First-principles data

## one Ti adatom on strained Mo(110) (ε_xx = ε_yy = +1.5%)
r²SCAN+rVV10 results
distance to the nearest Mo atom (at its lowest site): 2.52 Å
height above the clean surface's outermost atom (at its lowest site): 1.94 Å
Bader charge (at its lowest site): 0.74 e
magnitude of its Hirshfeld spin moment (at its lowest site): 1.16 μB